DFT results

- BePb<sub>2</sub>S<sub>3</sub> (Immm): DFT-r2SCAN density of states N(E) averaged over approximately E<sub>F</sub> ± 0.2 eV 0.077 states/eV per atom
- YAu<sub>2</sub>Ge<sub>2</sub> (I4/mmm): DFT (LDA) volume 19 Å3/atom
- TeSe<sub>2</sub> (C2): RPA@r²SCAN E<sub>f</sub> 0.0 eV atom⁻¹
- La<sub>4</sub>Si<sub>3</sub>GeO<sub>14</sub> (Pm): r²SCAN+rVV10 electron effective mass 0.60 m₀
- Fe2Al (I4/mcm): r²SCAN+rVV10 volume 13 Å3/atom
- ScSb<sub>2</sub>Se<sub>2</sub>S<sub>2</sub>Br (C2/m), +2% uniaxial strain along [010], other dimensions held: SevenNet-0+D3(BJ) (machine-learned potential) softest optical mode frequency at q = 0 (negative if unstable) 33.50 cm⁻¹
- WRu<sub>3</sub> (Pmm2): TM (remark: doubtful: it includes the strain energy of another functional's geometry) relative energy E<sub>rel</sub> (reference: P63/mmc structure) 38.84 meV atom⁻¹
- Al5Bi2AsSb2 (R3m): DFT-HSE06 electron effective mass 0.10 m₀
- K<sub>2</sub>TeBr<sub>3</sub>Cl<sub>3</sub> (Cm): DFT-r2SCAN crystal density 3.158 g/cm³, average distance from each atom to its closest neighbor 2.754 angstrom, unit-cell parameter b 10.69 angstrom, c-axis length 7.368 angstrom, cell angle beta (conventional cell) 134.6 deg, ⟨d<sub>NN</sub>⟩ (K site, 12-fold coordination) 3.736 angstrom
- LaAg<sub>2</sub>Al<sub>2</sub> (I4/mmm), -1.5% biaxial strain in the (110) plane: r²SCAN+SOC volume 21 Å3/atom
- LaNi<sub>2</sub>PO (Cmcm): DFT-PBEsol volume 13 Å3/atom
- HfZrSbP (R3m): MS-B86bl density of states N(E) averaged over approximately E<sub>F</sub> ± 0.2 eV 0.120 states/eV per atom
- Y<sub>2</sub>In<sub>2</sub>SeS<sub>5</sub> (P1): DFT-r2SCAN average high-frequency dielectric constant 6.990, n<sub>avg</sub> (long-wavelength limit, mean over directions) 2.644
- CoSn (P6<sub>3</sub>/mmc): RPA@r²SCAN E<sub>f</sub> 0.0 eV atom⁻¹; vs experimental value: CoSn (P6/mmm): formation enthalpy = -30.1 kJ/mol (298 K)
- HfPt<sub>2</sub>S<sub>2</sub>Se<sub>4</sub> (C2/m): HSE06+D3(BJ) bulk modulus K 49 GPa
- HfZr3Pt8 (Immm): DFT-r2SCAN E<sub>f</sub> -1.1 eV atom⁻¹